amorphous HfO2 with 6.7 OH per nm², diethylzinc adsorbed, 1.19 nm² cell; transition-state theory on r2SCAN+rVV10 (remark: not checked against measurements; one patch of a glass that a learned potential made); Arrhenius activation energy of molecular desorption (250 °C) 0.98 eV; log10 of the prefactor of molecular desorption in s⁻¹ (250 °C) 17.2; log10 of the rate constant of molecular desorption in s⁻¹ (150 °C) 5.5; log10 of the rate constant of molecular desorption in s⁻¹ (250 °C) 7.8; log10 of the rate constant of molecular desorption in s⁻¹ (350 °C) 9.3; log10 of the rate constant of molecular desorption in s⁻¹ (450 °C) 10.3
bare TiN(100) slab, (1,3-cyclohexadiene)(p-cymene)ruthenium adsorbed on a full inhibitor layer of aniline (bound by aniline → C6H6N* + ½ H2; 4.5 per nm²), less one molecule per cell,, 1.78 nm² supercell; transition-state theory on optB88-vdW//r2SCAN+rVV10 (remark: not checked against measurements; its electronic state is in doubt; with estimated vibrations); Arrhenius activation energy of molecular desorption (250 °C) 1.06 eV; log10 of the rate constant of molecular desorption in s⁻¹ (150 °C) 6.3; log10 of the rate constant of molecular desorption in s⁻¹ (250 °C) 8.7; log10 of the rate constant of molecular desorption in s⁻¹ (350 °C) 10.3
hydroxylated α-cristobalite SiO2(101) (4.9 single silanols/nm²), MoCl5 adsorbed on a full inhibitor layer of (dimethylamino)trimethylsilane (bound by SiMe3(NMe2) + H* → SiC3H9* + C2H7N; 2.5 per nm²), less one molecule per cell,, 1.63 nm² supercell; transition-state theory on r2SCAN+rVV10 (remark: not checked against measurements; with estimated vibrations); Arrhenius activation energy of molecular desorption (400 °C) 0.63 eV; log10 of the prefactor of molecular desorption in s⁻¹ (400 °C) 16.5; log10 of the rate constant of molecular desorption in s⁻¹ (250 °C) 10.5; log10 of the rate constant of molecular desorption in s⁻¹ (400 °C) 11.9; log10 of the rate constant of molecular desorption in s⁻¹ (550 °C) 12.7
clean tungsten (110) surface, MoOCl4 adsorbed on a full inhibitor layer of butanethiol (bound by BuSH → C4H9S* + ½ H2; 6.1 per nm²), less one molecule per cell,, 1.48 nm² supercell; transition-state theory on r2SCAN+rVV10 (remark: not checked against measurements; the reference layer relaxed to a lower form; with estimated vibrations); Arrhenius activation energy of molecular desorption (400 °C) 4.16 eV; log10 of the prefactor of molecular desorption in s⁻¹ (400 °C) 18.0; log10 of the rate constant of molecular desorption in s⁻¹ (250 °C) -22.2; log10 of the rate constant of molecular desorption in s⁻¹ (400 °C) -13.2; log10 of the rate constant of molecular desorption in s⁻¹ (550 °C) -7.5
clean ruthenium (0001) surface, bis(cyclopentadienyl)dimethylhafnium adsorbed on a full inhibitor layer of acetylacetone (enol) (bound by Hacac → C5H7O2* + ½ H2; 2.5 per nm²), less one molecule per cell,, 1.57 nm² supercell; transition-state theory on r2SCAN+rVV10 (remark: not checked against measurements; with estimated vibrations); Arrhenius activation energy of molecular desorption (250 °C) 1.35 eV; log10 of the prefactor of molecular desorption in s⁻¹ (250 °C) 20.3; log10 of the rate constant of molecular desorption in s⁻¹ (150 °C) 4.2; log10 of the rate constant of molecular desorption in s⁻¹ (250 °C) 7.3; log10 of the rate constant of molecular desorption in s⁻¹ (350 °C) 9.4
OH-terminated amorphous Al2O3 (7.2 OH nm⁻²), MoO2Cl2 adsorbed on a full inhibitor layer of (dimethylamino)dimethyl(3,3,3-trifluoropropyl)silane (bound by SiMe2(C2H4CF3)(NMe2) + H* → SiC5H10F3* + C2H7N; 1.8 per nm²), less one molecule per cell,, 1.11 nm² supercell; transition-state theory on optB88-vdW//r2SCAN+rVV10 (remark: not checked against measurements; one patch of a glass that a learned potential made; the slab has a lower form; with estimated vibrations); Arrhenius activation energy of molecular desorption (400 °C) 1.53 eV; log10 of the rate constant of molecular desorption in s⁻¹ (250 °C) 3.1; log10 of the rate constant of molecular desorption in s⁻¹ (400 °C) 6.4; log10 of the rate constant of molecular desorption in s⁻¹ (550 °C) 8.4
clean molybdenum (110) surface, MoO2Cl2 adsorbed on a full inhibitor layer of (dimethylamino)dimethyl(3,3,3-trifluoropropyl)silane (bound by SiMe2(C2H4CF3)(NMe2) → SiC7H15NF3* + ½ H2; 2.0 per nm²), less one molecule per cell,, 1.54 nm² supercell; transition-state theory on r2SCAN+rVV10 (remark: not checked against measurements; with estimated vibrations); Arrhenius activation energy of molecular desorption (400 °C) 5.46 eV; log10 of the prefactor of molecular desorption in s⁻¹ (400 °C) 18.2; log10 of the rate constant of molecular desorption in s⁻¹ (250 °C) -34.5; log10 of the rate constant of molecular desorption in s⁻¹ (400 °C) -22.7; log10 of the rate constant of molecular desorption in s⁻¹ (550 °C) -15.3